The 197Au Mössbauer resonance in TaNiAu (No. 12) was studied in r2SCAN meta-GGA, where its QS(Au) equals -0.53 mm/s, its principal component of the electric field gradient at the gold site equals -4.44 ×10²¹ V/m² and its Au quadrupolar asymmetry parameter η_Q equals 0.89.